DFT results

[transition-state theory on ωB97M-V//r2SCAN+rVV10] SiO2(101) (α-cristobalite) with 4.9 F nm⁻², ligand transfer F* + HfCl4 → Cl* + HfFCl3, which hands Cl to a top Si atom (originally bonded to 3 O and 1 F), lateral cell area of 1.63 nm² (remark: r2SCAN+rVV10 missed its lab check on barriers; a higher saddle may lie on the way): log10 of the pseudo-first-order rate constant in s⁻¹ per free site, from the gas at 1 Torr and 150 °C = -6.7, log10 of the pseudo-first-order rate constant in s⁻¹ per free site, from the gas at 1 Torr and 250 °C = -5.4, log10 of the pseudo-first-order rate constant in s⁻¹ per free site, from the gas at 1 Torr and 350 °C = -4.5, base-10 logarithm of the forward rate constant in s⁻¹ at 150 °C, with the adsorbed state as the initial state = 0.2, base-10 logarithm of the forward rate constant in s⁻¹ at 250 °C, with the adsorbed state as the initial state = 2.4, base-10 logarithm of the forward rate constant in s⁻¹ at 350 °C, with the adsorbed state as the initial state = 3.8